First-principles data

With DFT-r2SCAN, we obtain for NpAu₂Si₂(100) (I4/mmm, #139) (4.2 Å film) a net magnetization of 0.8 Bohr magnetons per atom.
Calculations on the (001) surface of CaMnF6 (Fm-3m) (12.1 Å film) with DFT-HSE06 yield a calculated band-gap energy of 4.9 eV.
With optB88-vdW, we obtain for a neutral oxygen-site vacancy (site 2 of 3) in Mg₄Zn₃O₇ (R3, #146) (28-atom cell, from the pure elements) (remark: doubtful: it includes the strain energy of another functional's geometry) a formation enthalpy of 5.8 eV.
Calculations on aluminum-site silicon (site 1 of 6) in In₂Al₆As₇Sb (P3m1, #156) (1 in 18) with r2SCAN+D3(BJ)-ATM (remark: doubtful) yield a net magnetic moment of the simulation cell (spin only) of 0.234 Bohr magnetons and a largest atomic spin magnetic moment of 0.046 Bohr magnetons.
With WC, we obtain for MoPd₁₂ (Im3̄, #204) a calculated band-gap energy of 0.0 eV.
Calculations on InBiO₂ (P6₃/mmc, #194) with DFT-PBEsol yield an average DOS within approximately ±0.2 eV of the Fermi level of 0.144 states/eV per atom.
Calculations on SrMn₂Si₂ (Fmmm, #69) with DFT-HSE06 yield an atomic volume of 20 A^3/atom.
Calculations on MgTe (magnesium telluride) (Fm3̄m, #225) with DFT-r2SCAN yield a 50th-percentile optical transition energy of 4.891 eV.
With HSEsol, we obtain for niobium-site lead (5-fold site) in tetragonal Nb₄N₃ (5% Pb) an average DOS within approximately ±0.4 eV of the Fermi level of 0.301 states/eV per atom.
Calculations on the (010) surface of BaZnO2 (Pna21) (7.3 Å film) with DFT-r2SCAN yield a surface energy of 0.6 J m⁻².
Calculations on V₆WMn (P4/mmm, #123) with DFT-r2SCAN yield an atomic volume of 13 A^3/atom.
Calculations on RhIn₂(111) (Fm3̄m, #225) (14.5 Å film) with DFT-HSE06 yield an E_vac − EF of 4.0 eV.
Calculations on PdPt5Ge3 (Amm2) with DFT-r2SCAN yield an atomic volume of 15 A^3/atom.
With DFT-r2SCAN, we obtain for a neutral titanium-site vacancy in Ti₂SiN (P6₃/mmc, #194) (32-atom cell) an average DOS within approximately ±0.4 eV of the Fermi level of 0.408 states/eV per atom.
With DFT-r2SCAN, we obtain for TaMo₂CN₂(112̄0) (P6̄m2, #187) (5.8 Å film) an average DOS within approximately ±0.2 eV of the Fermi level of 0.546 states/eV per atom.
Calculations on La₂AgSi₂ (C2/m, #12) with DFT-r2SCAN yield an atomic volume of 24 A^3/atom.
Calculations on vanadium-site chromium in scheelite scandium vanadate (1 in 4) with GAM yield a net magnetic moment of the simulation cell (spin only) of 0.999 Bohr magnetons and a largest atomic spin magnetic moment of 1.047 Bohr magnetons.
Calculations on MgGa₂ (I4/mmm, #139) with DFT-r2SCAN yield a lattice constant a of 3.031 Å and a unit-cell edge length c of 11.96 Å.
Calculations on Si substituting for P (site 4 of 4) in InAl2BP4 (Pm) (1 in 16) with DFT-r2SCAN yield an energy of substitution of 1.2 eV.
Calculations on Zn₄Se₃Te (I4̄2m, #121) with DFT-r2SCAN yield a calculated largest spacing between adjacent energy levels near the Fermi level of 1.730 eV and a calculated HOMO-LUMO gap of 1.730 eV.
With DFT-r2SCAN, we obtain for neutral hydrogen in an interstitial position in PbGe₄O₉ (lead tetragermanate) (C2, #5) (28-atom cell) a greatest distance moved by any host atom of 0.299 Å.
With PBEsol+SOC, we obtain for Fe₂P₂O₇ (ferrous pyrophosphate) (C2/m, #12) a largest atomic spin magnetic moment of 3.610 Bohr magnetons and a maximum on-site orbital magnetic moment (absolute value) of 0.040 Bohr magnetons.
Calculations on a neutral indium interstitial in In₇AlAs₅Sb₃ (Pm, #6) (32-atom cell, from the pure elements) with PBEsol+D3(BJ) (remark: doubtful: it includes the strain energy of another functional's geometry) yield a formation enthalpy of 1.9 eV.
Calculations on tin-site aluminum in TaSn₂S₄Se₂ (P3̄m1, #164) (1 in 8) with DFT (LDA) (remark: doubtful: it includes the strain energy of another functional's geometry) yield an energy of substitution of -1.4 eV.